Calculated properties

[PBEsol] NbVPd6 (P-6m2): density = 11.15 g/cm³, mean distance to the nearest neighbour = 2.713 Å, lattice constant a = 5.467 Å, lattice constant c = 4.502 Å, mean distance from the Pd site to its 12 nearest neighbours = 2.743 Å
[PBEsol] orthorhombic WCo6Al5 (Cmmm), antiferromagnetic order between adjacent (001) planes: density = 7.973 g/cm³, mean distance to the nearest neighbour = 2.464 Å
[r2SCAN+rVV10] cubic boron monoselenide (BSe) (Fm-3m): density = 5.761 g/cm³, mean distance to the nearest neighbour = 2.348 Å, lattice constant a = 4.695 Å, shortest distance from B to another atom = 2.348 Å
[PBEsol] cubic CrCu2Pd (Fm-3m) (remark: not the ground state): density = 9.103 g/cm³, mean distance to the nearest neighbour = 2.567 Å, lattice constant a = 5.928 Å, mean distance from the Cu site to its 8 nearest neighbours = 2.567 Å
[PBEsol] NbAg8 (I4/mmm): density = 10.48 g/cm³, mean distance to the nearest neighbour = 2.841 Å, lattice constant a = 8.794 Å, lattice constant c = 3.916 Å, mean distance from the Nb site to its 12 nearest neighbours = 2.865 Å
[r²SCAN] orthorhombic cobalt sulfarsenide (CoAsS) (Pmn21), initial space group: Pmn21: density = 6.261 g/cm³, mean distance to the nearest neighbour = 2.267 Å, lattice constant a = 3.464 Å, lattice constant b = 4.583 Å, lattice constant c = 5.543 Å, shortest distance from Co to another atom = 2.244 Å [lab value: CoAsS (cobaltite, Pca21): density = 6.33 g/cm³ (from specific gravity)]
[r²SCAN] hcp Pd (P63/mmc): density = 11.74 g/cm³, mean distance to the nearest neighbour = 2.742 Å, lattice constant a = 2.742 Å, lattice constant c = 4.624 Å, mean distance from the Pd site to its 12 nearest neighbours = 2.772 Å [lab value: Pd (Fm-3m): density = 12.02 g/cm³ (wrought metal)]
[PBEsol] monoclinic ordered La2Co2Al0.5Ga0.5 (C2): density = 7.610 g/cm³, mean distance to the nearest neighbour = 2.636 Å, lattice constant a = 9.434 Å, lattice constant b = 5.595 Å, lattice constant c = 7.592 Å, β of the conventional cell = 104.7 °
[r²SCAN] BaCaCu8Sb4 (C2/m): density = 6.898 g/cm³, mean distance to the nearest neighbour = 2.666 Å, lattice constant a = 8.598 Å, lattice constant b = 8.549 Å, lattice constant c = 8.071 Å, β of the conventional cell = 107.9 °
[HSE06] CrAlF6 (P4/mmm), P4/mmm order with 33% unlike pairs: density = 3.134 g/cm³, mean distance to the nearest neighbour = 1.832 Å
[r²SCAN] orthorhombic Sc4SiSe3 (Cmmm): density = 4.499 g/cm³, mean distance to the nearest neighbour = 2.685 Å, lattice constant a = 7.784 Å, lattice constant b = 10.96 Å, lattice constant c = 3.849 Å, mean distance from the Si site to its 6 nearest neighbours = 2.646 Å
[r²SCAN] tetragonal Sc2OsAu (P4/mmm): density = 11.07 g/cm³, mean distance to the nearest neighbour = 2.813 Å, lattice constant a = 3.249 Å, lattice constant c = 6.780 Å, mean distance from the Au site to its 14 nearest neighbours = 3.096 Å
[PBEsol] cubic CoRh2S4 (Fd-3m): density = 6.058 g/cm³, mean distance to the nearest neighbour = 2.173 Å, lattice constant a = 9.516 Å, mean distance from the Co site to its 4 nearest neighbours = 2.100 Å [lab value: a = 9.74 Å (spinel)]
[r2SCAN+D3(BJ)] MgCu2ZnO4 (Pmm2): density = 5.515 g/cm³, mean distance to the nearest neighbour = 1.972 Å, lattice constant a = 3.780 Å, lattice constant b = 4.019 Å, lattice constant c = 5.565 Å, mean distance from the Cu site to its 5 nearest neighbours = 2.056 Å
[r²SCAN] B3N2As (P3m1): density = 4.496 g/cm³, mean distance to the nearest neighbour = 1.635 Å, lattice constant a = 2.851 Å, lattice constant c = 7.102 Å, mean distance from the N site to its 4 nearest neighbours = 1.677 Å
[r²SCAN] rhombohedral Sn2C9Si5 (R3m): density = 4.413 g/cm³, mean distance to the nearest neighbour = 1.807 Å, lattice constant a = 3.063 Å, lattice constant c = 67.49 Å, mean distance from the C site to its 4 nearest neighbours = 1.872 Å
[PBEsol] CrGaF6 (R-3): density = 4.189 g/cm³, mean distance to the nearest neighbour = 1.902 Å, lattice constant a = 4.956 Å, lattice constant c = 13.18 Å
[r²SCAN] PbMg5S4Se2 (P3m1): density = 3.357 g/cm³, mean distance to the nearest neighbour = 2.514 Å, lattice constant a = 4.115 Å, lattice constant c = 20.75 Å, mean distance from the Mg site to its 4 nearest neighbours = 2.483 Å
[r²SCAN] orthorhombic SrInCuS2Se (Cmcm): density = 5.118 g/cm³, mean distance to the nearest neighbour = 2.525 Å, lattice constant a = 3.940 Å, lattice constant b = 13.00 Å, lattice constant c = 10.36 Å, mean distance from the In site to its 6 nearest neighbours = 2.712 Å
[PBEsol] WRuCoAl9 (R3): density = 5.640 g/cm³, mean distance to the nearest neighbour = 2.583 Å, lattice constant a = 4.854 Å, lattice constant c = 25.39 Å, mean distance from the W site to its 12 nearest neighbours = 2.767 Å
[r²SCAN] orthorhombic Cs3CuGe4 (Pmmn): density = 4.391 g/cm³, mean distance to the nearest neighbour = 2.921 Å, lattice constant a = 7.260 Å, lattice constant b = 13.23 Å, lattice constant c = 5.926 Å, mean distance from the Cu site to its 4 nearest neighbours = 2.480 Å
[PBEsol] trigonal Mn5NiCu4 (P3m1) (remark: not the ground state): density = 8.940 g/cm³, mean distance to the nearest neighbour = 2.441 Å, lattice constant a = 2.472 Å, lattice constant c = 20.63 Å, mean distance from the Mn site to its 12 nearest neighbours = 2.477 Å
[r²SCAN] cubic RuPt (Pm-3m): density = 16.63 g/cm³, mean distance to the nearest neighbour = 2.678 Å, lattice constant a = 3.092 Å, mean distance from the Pt site to its 8 nearest neighbours = 2.678 Å
[r²SCAN] monoclinic ordered Cs2Na0.5Li0.5BP2 (Cm): density = 3.172 g/cm³, mean distance to the nearest neighbour = 2.489 Å, lattice constant a = 12.59 Å, lattice constant b = 5.351 Å, lattice constant c = 12.42 Å, β of the conventional cell = 117.7 °
[PBEsol] PtFe2Ni5 (Cmmm): density = 11.02 g/cm³, mean distance to the nearest neighbour = 2.475 Å, lattice constant a = 5.044 Å, lattice constant b = 7.088 Å, lattice constant c = 5.058 Å, mean distance from the Pt site to its 12 nearest neighbours = 2.534 Å
[r²SCAN] trigonal HfMoSi3C5 (P3m1): density = 5.832 g/cm³, mean distance to the nearest neighbour = 1.931 Å, lattice constant a = 3.192 Å, lattice constant c = 13.51 Å, mean distance from the Hf site to its 4 nearest neighbours = 2.112 Å
[r²SCAN] rhombohedral RuYF6 (R-3m): density = 5.419 g/cm³, mean distance to the nearest neighbour = 2.031 Å, lattice constant a = 6.753 Å, lattice constant c = 7.077 Å, mean distance from the Y site to its 12 nearest neighbours = 2.547 Å
[r2SCAN+rVV10] tetragonal AgSnBi (I4mm): density = 9.696 g/cm³, mean distance to the nearest neighbour = 3.047 Å
[r²SCAN] MgPd5 (R32): density = 10.16 g/cm³, mean distance to the nearest neighbour = 2.768 Å, lattice constant a = 4.803 Å, lattice constant c = 13.66 Å, mean distance from the Mg site to its 12 nearest neighbours = 2.779 Å
[r²SCAN] trigonal SrSbAsO6 (P-31m): density = 5.175 g/cm³, mean distance to the nearest neighbour = 1.990 Å, lattice constant a = 5.081 Å, lattice constant c = 10.91 Å
[PBEsol] cubic In2BiSe (Fd-3m): density = 7.925 g/cm³, mean distance to the nearest neighbour = 2.977 Å, lattice constant a = 12.02 Å
[PBEsol] tetragonal Ta2Fe3Al (P4/mmm): density = 11.68 g/cm³, mean distance to the nearest neighbour = 2.567 Å, lattice constant a = 2.989 Å, lattice constant c = 8.853 Å, mean distance from the Ta site to its 14 nearest neighbours = 2.760 Å